compound  symmetry  method  result
YNbPt2Sn2  #31  DFT (r2SCAN)  energy above hull 0.0 meV/atom; cohesive energy 5.68 eV/atom; density 10.19 g/cm³; formation energy with spin-orbit coupling -0.938 eV/atom
La5Pt2As  #140  DFT (r2SCAN)  interband ε2 (3 eV) 9.8; interband ε2 (5 eV) 8.9
Y3Cu2Ga7  Cmmm  DFT (r2SCAN)  interband ε2 (3 eV) 14; interband ε2 (5 eV) 8.3
beta-ReCl4  #13  r2SCAN+rVV10  electron mass (along a) 10 m_e; electron mass (normal to the ab plane) 27 m_e